First-principles data

Crystal, Space group, Method, Bulk modulus [GPa]
Mg₄TeSe₃, "R3m, no. 160", r2SCAN+rVV10, 47
Sr₂HgSbO₆, "C2/m, no. 12", r2SCAN+rVV10, 108
GeB₅As₄, "I4̄, no. 82", r²SCAN, 137
Li2AlB2, R-3m, r2SCAN+rVV10, 60